When a surface Hf atom (bonded to 6 O, and to O of the adsorbate; 2.0 Å below the adsorbate-free surface's top heavy atom) beside reacted acetylacetone (enol) (split into C5H7O2 (on Hf) and H (on O)) on bare amorphous HfO2 (coverage 0.84 per nm²) is calculated with PBEsol ΔSCF on r2SCAN+rVV10 geometries (remark: its lab check passed, but had no case like this; one small patch, and a learned potential made the glass; its calibration, in a metal, may not carry over; other products may be lower; less sure for a transition metal in a compound), the BE(Hf 4f7/2) relative to E_vac of the surface prior to adsorption (single-line experimental calibration) is 21.57 eV.

We ran HSE06 on r2SCAN geometries on a Ga atom (with a share of the trapped electrons; neighbours O at 1.90, 1.96 and 1.99 Å; nearest metal Zn at 2.60 Å; 1.54 Å from the defect) at an O vacancy (charge 0; the missing O was bonded to 1 Ga and 2 Zn; nearest metals Ga at 1.5 Å, Zn at 1.6 Å, Zn at 2.5 Å, Ga at 3.2 Å and Ga at 3.5 Å) in amorphous gallium zinc oxide with an atomic Ga:Zn ratio of 5:1 (remark: such values missed their lab check; a learned potential made the glass) and found that its NQCC C_Q for Ga-71 is -27.7 MHz and its EFG tensor asymmetry is 0.05.

We ran B3LYP-D4/C-PCM on TS2 for cleavage of the Si–N bond of Si(OH)₃–NHSiH₃ (silicon nitride cluster model) by aqueous HF (2 further explicit waters, etchant at 1 mol/L, associative path; at this point: Si-N breaks) and found that its distance between the central Si and the leaving N is 2.366 Å and its imaginary frequency (absolute value) is 167 cm^-1.

We ran ωB97X-D3(BJ) on gaseous Sc(Me-amd)(HCOO)Cp (Me-amd: N,N'-dimethylacetamidinate) and found that its electric dipole magnitude is 3.24 D.

When a surface Ge atom (bonded to 3 Si, and to In of the adsorbate; 0.3 Å below the adsorbate-free surface's top heavy atom) beside reacted InMe3 (split into CH3In (on Ge and Si), CH3 (on Ge) and CH3 (on Si)) on bare Si0.5Ge0.5(100), with buckled dimers (p(2×2)) (coverage 0.82 per nm²) is calculated with r2SCAN on r2SCAN+rVV10 geometries (remark: one random arrangement of the alloy; other products may be lower), the atoms-in-molecules (AIM) charge on Ge in the ground state is -0.40 e and the final-state Bader charge of Ge, including the core-hole charge is -0.91 e.

When the complex formed by an In dopant on a Zn site and a H interstitial (In_Zn–Hᵢ) in zinc blende ZnSe (F-43m) (in the q = 0 charge state) is calculated with DFT (r2SCAN) (remark: such values missed their lab check, which had only other elements), the Se 3d ΔBE (initial state, defective minus perfect crystal, 3-atom average at 2.7 Å from the defect center) is -0.01 eV, the Zn 2p ΔBE (initial state, defective minus perfect crystal, 3-atom average at 2.9 Å from the defect center) is -0.11 eV, the Se 3d ΔBE (initial state, defective minus perfect crystal, 3-atom average at 3.5 Å from the defect center) is -0.04 eV, the initial-state Se 3d core-level binding energy shift relative to the pristine crystal for an atom 3.7 Å from the defect center is 0.05 eV, the Zn 2p ΔBE (initial state, defective minus perfect crystal, 4-atom average at 4.4 Å from the defect center) is 0.04 eV and the Se 3d ΔBE (initial state, defective minus perfect crystal, 2-atom average at 4.7 Å from the defect center) is 0.06 eV.

When an As vacancy near the interface of Al2O3 on As-terminated In0.5Ga0.5As(001) (6.8 Å into the In0.5Ga0.5As from interface 1, the upper As-terminated (001) face of In0.5Ga0.5As against Al2O3, at a site bonded to 2 Ga + 2 In) is calculated with hybrid DFT (HSE06) (remark: one site in one model), the net spin polarization N↑ − N↓ in charge state +3 is 0.00 μB and the d_min(In–In) across the vacancy, q = +3 is 5.00 Å.

When an O vacancy with added N near the interface of SiO2 on Si(001) (model 2) (0.8 Å into the Si from interface 1) is calculated with hybrid DFT (HSE06) (remark: one site in one model; includes a wider rearrangement of the stack; its depth differs with its charge; not checked against measurements), the reaction energy ΔE for passivation with a reservoir of N₂ molecules (Fermi level in the middle of the silicon band gap, negative when exothermic) is -0.81 eV and the passivation reaction energy ΔEr (products minus reactants, NH₃ source, 3/2 H₂ by-product, EF at mid-gap of Si) is 0.31 eV.

When Cr on In's site in zinc-blende InP (F-43m) (in its lowest form at each charge) is calculated with hybrid DFT (HSE06), the hydrostatic strain-induced shift in formation energy for charge state q = +1 at ΔV/V = -1.5%, with EF at the valence band maximum is -77 meV, the hydrostatic strain-induced shift in formation energy for charge state q = +1 at ΔV/V = +1.5%, with EF at the valence band maximum is 73 meV, the change in defect formation energy at -2% biaxial strain in the (001) plane, most favorable orientation, charge state +1, Fermi level at the VBM is -32 meV, the change in defect formation energy at +2% biaxial strain in the (001) plane, most favorable orientation, charge state +1, Fermi level at the VBM is 208 meV, the strain-induced shift in formation energy for the lowest-energy defect orientation, uniaxial stress along [110], -1% strain, q = +1, EF = E_VBM is 27 meV and the strain-induced shift in formation energy for the lowest-energy defect orientation, uniaxial stress along [110], +1% strain, q = +1, EF = E_VBM is 54 meV.

We ran PBEsol ΔSCF on HSE06 geometries on an In atom (bonded to 6 O at 2.09 to 2.38 Å; 2.3 Å from the defect's centre; 2.8 Å into the amorphous InGa3Zn2O8 from the interface) at interstitial H (charge +1; 0.9 Å into the amorphous InGa3Zn2O8 from the interface) in a stack of amorphous HfO₂/amorphous InGa₃Zn₂O₈ heterostructure (remark: atoms' shifts narrowly missed their lab check; one small model of the interface) and found that its In 3d core-level shift (CLS) referenced to the same atom in the defect-free cell is 0.41 eV, its initial-state component of the In 3d CLS vs. the same atom in the defect-free cell is 0.42 eV and its final-state contribution to the In 3d core-level shift relative to the same atom without the defect is -0.01 eV.

When solid Gd(thd)3(C7H10N2) (C7H10N2 has SMILES CN(C)c1ccncc1) (molecular crystal, space group P21, 2 formula units per primitive cell, hypothetical packing copied from the Tb analogue) is calculated with r2SCAN-D4//rev-vdW-DF2 (remark: the same calculation in rev-vdW-DF2 missed its lab check on differences between like compounds), the electronic sublimation energy (no vibrational corrections) is 188.7 kJ mol⁻¹, the subl. enthalpy (298 K, ΔE_static − 2RT approximation) is 183.7 kJ mol⁻¹ and the D4 term of the sublimation energy excluding zero-point and thermal effects is 143.1 kJ mol⁻¹.

When an O vacancy with added H (charge +1; 1.2 Å into the amorphous HfO2 from the interface; nearest its centre are H at 0.0 Å, Hf at 2.0 Å and Hf at 2.2 Å) in a stack of amorphous HfO2 on amorphous SiO2 is calculated with PBEsol on HSE06 geometries (remark: atoms' shifts narrowly missed their lab check; one small model of the interface), the defect-induced Hf 4f BE shift in the initial-state approximation (one atom, 3.5 Å from the defect center) is 0.12 eV, the defect-induced O 1s BE shift in the initial-state approximation (one atom, 3.6 Å from the defect center) is 0.29 eV, the defect-induced Hf 4f BE shift in the initial-state approximation (one atom, 3.9 Å from the defect center) is 0.19 eV and the defect-induced O 1s BE shift in the initial-state approximation (one atom, 3.9 Å from the defect center) is 0.15 eV.

When sodium interstitial at an intrinsic-type stacking fault with (111) fault plane in cubic AlSb (F-43m) (in the q = +1 charge state) is calculated with r2SCAN (VASP) (remark: not checked against measurements; uncertain by about 0.005 eV from the potential step across the fault), the minimum segregation energy over sites in the planar fault, for the side of the polar fault on which the defect has the lower energy, negative if bound to the fault is -0.306 eV.

We ran r2SCAN+rVV10 on rock salt AlN with P on 8.33% of the anion sites (relaxed lattice, Al₄₈P₄N₄₄ simulation cell) (remark: this method missed its lab check) and found that its energy referenced to the wurtzite polymorph is 445.7 meV per formula unit.

We ran G0W0@r2SCAN + r2SCAN relaxation energies on Ir on Sr's site in Aurivillius-phase SrBi2Ta2O9 (Cmc21) (remark: spin-orbit coupling matters here, and is left out; less sure for a partly filled d or f shell; the host's gap is unsure; not converged with the cell's size; not checked against measurements) and found that its trap level Et − Ev (2+/3+) is 1.08 eV, its trap level Et − Ev (1+/2+) is 1.53 eV and its trap level Et − Ev (1-/1+) is 2.71 eV.

When a shorted capacitor of wurtzite Al0.67Sc0.33N (0001) between Ta-ended TaN(111) electrodes (8 cation planes thick, ordered alloy with zigzag chains of the rarer cation, rock-salt TaN strained to fit the film, abrupt single-domain model, polarized from bottom to top, with one N vacancy in the outermost layer at the top interface, one per 55 Å², neutral cell, planes counted from the interface that the polarization points away from) is calculated with r2SCAN+rVV10 (remark: not checked against measurements; the electrode is strained by up to 5.4%; an electrode reconstructed), the change in band position relative to the Fermi level in cation plane 1 on introducing the defect is 0.00 eV, the change in band position relative to the Fermi level in cation plane 2 on introducing the defect is -0.01 eV, the change in band position relative to the Fermi level in cation plane 3 on introducing the defect is -0.03 eV, the change in band position relative to the Fermi level in cation plane 4 on introducing the defect is -0.04 eV, the change in band position relative to the Fermi level in cation plane 5 on introducing the defect is -0.05 eV and the change in band position relative to the Fermi level in cation plane 6 on introducing the defect is -0.08 eV.